DFT results

rhombohedral Ti2ZrAl4O12 (space group R-3, #148), uniaxially strained by -1.5% along [11-20]
functional: PBEsol
remark: doubtful
electron effective mass: 2.42 m_e

monoclinic ordered In0.4Ga0.6P (space group Cm, #8), +2.4% strain along the [010] axis, no transverse cell relaxation
functional: r²SCAN
electron effective mass: 0.10 m_e

monoclinic SrClI (space group C2/m, #12)
functional: vdW-DF2
electron effective mass: 0.33 m_e

trigonal V2MnBaK2O8 (space group P-3m1, #164), -2% isotropic strain within the (11-20) plane
functional: r²SCAN
electron effective mass: 1.88 m_e